Compound & Symmetry & Case & Theory & Remark & Principal ⁹¹Zr hyperfine value (smallest in size) [MHz] & Principal ⁹¹Zr hyperfine value (middle in size) [MHz] & Principal ⁹¹Zr hyperfine value (largest in size) [MHz] \\
\hline
monoclinic ZrO2 & P21/c & Cl on O's site next to F on O's site, charge +1, spin 1/2, on the O site with 3 Zr at a mean 2.09 Å and the O site with 3 Zr at a mean 2.09 Å, about C1 symmetry, nucleus: Zr with 7 O at 2.05 to 2.28 Å, 3.18 Å from the atom with the most spin & HSE06 & hardly checked against measurements for such a metal; much of the isotropic part may be the PAW potential's error; the isotropic part is numerically unsure by about 3 MHz; the orbital term is left out, and may be large; the isotropic part lacks core polarization & 12.0 & 20.9 & 26.5 \\
ordered Hf$_{0.5}$Zr$_{0.5}$O$_{2}$ & Pc & complex formed by a H interstitial defect and an Y substitutional on Hf (H$_\text{i}$–Y$_\text{Hf}$), polar orthorhombic phase, Hf and Zr in alternate (001) planes, charge +1, spin 1/2, about C1 symmetry, nucleus: Zr with 7 O at 2.09 to 2.27 Å, 2.11 Å from the atom with the most spin & HSE06 & the isotropic part is numerically unsure by about 3 MHz; the isotropic part lacks core polarization & 10.3 & 10.5 & 11.5 \\
polar orthorhombic hafnium dioxide & Pca2$_{1}$ & complex formed by a Zr substitutional on Hf and a Si substitutional on Hf (Zr$_\text{Hf}$–Si$_\text{Hf}$), charge -1, spin 1/2, about C1 symmetry, nucleus: Zr with 7 O at 2.06 to 2.26 Å, part of the defect, 3.26 Å from the atom with the most spin & HSE06 & the isotropic part is numerically unsure by about 3 MHz; the electron may be partly the host's own; the isotropic part lacks core polarization & 1.75 & 2.00 & 2.28 \\